* ordered HfS1.25Te0.75 (Pm, monoclinic): SCAN+rVV10 density of states within about 0.4 eV of the Fermi level 0.130 states/eV per atom
* Ga2Al (P4/mmm, tetragonal): SG4 density of states within about 0.4 eV of the Fermi level 0.392 states/eV per atom
* cupric oxide (P4_2/mmc, tetragonal): OFR2 density of states within about 0.4 eV of the Fermi level 0.564 states/eV per atom
* RhPd3Te6 (R3, rhombohedral), chlorine substitutional on tellurium (site 2 of 2), sublattice concentration 1/18: MS-PBEl density of states within about 0.4 eV of the Fermi level 0.499 states/eV per atom
* RhNiCuZn (F-43m, cubic), cobalt substitutional on copper, sublattice concentration 1/8: AM05 density of states within about 0.4 eV of the Fermi level 1.167 states/eV per atom, spin polarisation near the Fermi level -28.93 %, net spin moment of the cell 6.841 μB, largest spin moment on one atom 2.073 μB
* LaAl3Ge2 (P6_3/mmc, hexagonal), neutral aluminum on the lanthanum site, 48 atoms per supercell: rev-vdW-DF2 density of states within about 0.4 eV of the Fermi level 0.414 states/eV per atom
* Ti3TaGa2N2 (P3m1, trigonal), tin substitutional on gallium (next to 6 Ga and 6 Ti), sublattice concentration 1/8: HSE06 density of states within about 0.4 eV of the Fermi level 0.343 states/eV per atom
* FeAlSi (I4mm, tetragonal): GGA-PBEsol density of states within about 0.4 eV of the Fermi level 0.400 states/eV per atom, spin polarisation near the Fermi level -14.05 %, largest spin moment on one atom 1.003 μB
* Ca3Pd4Al4 (I-42m, tetragonal), zinc substitutional on palladium, sublattice concentration 1/12: r2SCAN+rVV10 density of states within about 0.4 eV of the Fermi level 0.434 states/eV per atom
* Hf3Ti4N7 (R-3m, rhombohedral), lead substitutional on hafnium (site 2 of 2), with 16.7% lead: r²SCAN density of states within about 0.4 eV of the Fermi level 0.324 states/eV per atom
* β-dichromium nitride (P-31m, trigonal): M11-L density of states within about 0.4 eV of the Fermi level 1.129 states/eV per atom
* NbMoSi (Pnma, orthorhombic), neutral vacancy on the silicon sublattice, 24 atoms per supercell: HSE06 density of states within about 0.4 eV of the Fermi level 0.499 states/eV per atom
* Tl2Fe3S4 (Ibam, orthorhombic): SCAN+rVV10 density of states within about 0.4 eV of the Fermi level 0.644 states/eV per atom
* RhPtSi (F-43m), Ir substituting for Pt, 1 in 8: HSE06 density of states within about 0.4 eV of the Fermi level 0.285 states/eV per atom
* Pt (Fm-3m), Pb substituting for Pt, 1 in 27: HISS density of states within about 0.4 eV of the Fermi level 1.045 states/eV per atom
* ordered Cd0.5Hg0.5O (Pmmn, orthorhombic): rev-vdW-DF2 density of states within about 0.4 eV of the Fermi level 0.328 states/eV per atom
* ZrTi2NbN4 (P4mm, tetragonal): HSE06 density of states within about 0.4 eV of the Fermi level 0.334 states/eV per atom
* V4GaC3 (P6_3/mmc, hexagonal), boron substitutional on carbon (site 1 of 2), with 16.7% boron: optB88-vdW density of states within about 0.4 eV of the Fermi level 0.434 states/eV per atom
* La3Y2ScTe6 (C2/m), neutral Sc-on-La antisite (site 1 of 2), 36-atom cell: GGA-PBEsol density of states within about 0.4 eV of the Fermi level 0.707 states/eV per atom
* Ba2Au3Sn4As (P-4m2), neutral Au interstitial, 30-atom cell: GGA-PBEsol density of states within about 0.4 eV of the Fermi level 0.349 states/eV per atom
* Y8As4P3S (R-3m, rhombohedral), selenium substitutional on phosphorus, sublattice concentration 1/6: GGA-PBEsol density of states within about 0.4 eV of the Fermi level 0.198 states/eV per atom
* dinickel boride (I4/mcm, tetragonal), silver substitutional on nickel, sublattice concentration 1/16: HSE06 density of states within about 0.4 eV of the Fermi level 0.362 states/eV per atom
* Ba4BiP (P4/mmm, tetragonal), neutral vacancy on the barium sublattice, 24 atoms per supercell: GGA-PBEsol density of states within about 0.4 eV of the Fermi level 0.663 states/eV per atom
* 1T-platinum ditelluride, niobium substitutional on platinum, with 5.56% niobium: r²SCAN density of states within about 0.4 eV of the Fermi level 0.409 states/eV per atom